Calculated properties

| compound | system | theory | remark | result |
|---|---|---|---|---|
| a-Ga-Zn-O (cation ratio Ga:Zn = 1:5) | Zn atom (bonded to 4 O; 3.40 Å from the defect) at interstitial H (charge -1; as H on metal; nearest metals Zn at 1.6 Å, Zn at 1.8 Å, Zn at 3.0 Å, Zn at 3.0 Å and Zn at 3.2 Å) | LAK on r2SCAN geometries | such values missed their lab check; a learned potential made the glass; usually not the lowest form at this charge; the sign means little, as η is near 1 | ⁶⁷Zn quadrupolar coupling constant C_Q -24.9 MHz |
| amorphous Ga-Zn oxide (Ga:Zn = 1:2) | Zn atom (bonded to 5 O; to 4 O without the defect; 2.53 Å from the defect) at interstitial H (charge +1; as a hydroxyl; nearest metals Ga at 2.2 Å, Ga at 2.4 Å, Zn at 2.5 Å, Zn at 2.7 Å and Zn at 2.9 Å) | HSE06 on r2SCAN geometries | such values missed their lab check; a learned potential made the glass | ⁶⁷Zn quadrupolar coupling constant C_Q -20.4 MHz |
| amorphous In-Zn oxide (In:Zn = 1:3) | Zn atom (bonded to 4 O; 3.27 Å from the defect) at an O vacancy with one H 4.1 Å away (charge -1; as H on metal; the missing O was bonded to 1 In and 3 Zn; the metals nearest to the vacant site are In at 1.4 Å, Zn at 1.8 Å, Zn at 2.1 Å, Zn at 2.7 Å and Zn at 3.3 Å) | r2SCAN | such values missed their lab check; a learned potential made the glass; it may ionize in a larger cell; metals trap two of the electrons, and in HSE06 such forms are almost never as stable as charge +1 | ⁶⁷Zn quadrupolar coupling constant C_Q 19.7 MHz; asymmetry ηQ of the quadrupole coupling tensor 0.71 |